Computed values

InAl4AsSb4 (R3m) / DFT-PBEsol (remark: without LO-TO splitting) / highest-frequency Γ mode without LO–TO splitting: 348 cm⁻¹
Ba-Ag-Bi compound BaAgBi (P63/mmc), (11-20) slab, 9.8 Å film / HSEsol / calculated bandgap energy: 0.79 eV
hafnium tin sulfide HfSnS4 (C2/c) / PET-OMAD-S+D3(BJ) (machine-learned potential) / Voigt–Reuss–Hill shear modulus: 25.85 GPa / E_VRH: 64.51 GPa / Poisson's ratio ν_H in the Hill approximation: 0.248
PoSe3 (Im-3m), (001) slab, 11.7 Å film / WC (remark: doubtful: it includes the strain energy of another functional's geometry) / surface energy per unit area: 0.23 J/m^2
rubidium rhodium cobalt sulfide Rb2RhCo2S4 (Fmmm), (110) slab, 4.9 Å film / DFT (LDA) / valence band maximum below the vacuum level: 2.69 eV
YPSe4 (P-1), nanosheet, 2 layers / HSE06+D3(BJ) (remark: doubtful) / reciprocal of the direction-averaged inverse hole effective mass: 1.551 m_e
CsRb3RhO4 (Cm) / hybrid DFT (HSE06) / calculated bandgap energy: 2.50 eV
VCr2Mn (I4/mmm) / DFT-PBEsol / calculated bandgap energy: 0.00 eV